compound  symmetry  functional  calculated density [g/cm^3]  avg. NN distance r_NN [Å]  lattice parameter a [Å]  unit-cell edge length c [Å]  ⟨d_NN⟩ (Cd site, 6-fold coordination) [Å]
CdSnS2  P4/mmm  PBEsol  5.682  2.779  3.940  5.559  2.784